Calculated properties

1. cubic PuTl₇ (111) surface (space group Fm3̄m, cubic): RPBE (remark: relaxed again to a volume 9% larger than its try's) RPBE-calculated carbon adsorption energy ΔE_C* 3.83 eV
2. Hf5ZrN6 (space group P-3m1): r2SCAN E_f -1.80 eV/atom
3. triclinic CdZn₁₅Ge₁₆As₈P₂₄ (space group P1, triclinic): r²SCANh magnetization M 0.00 Bohr magnetons per atom
4. SrPdIn6 (space group P4/mmm): r2SCAN E_f -0.44 eV/atom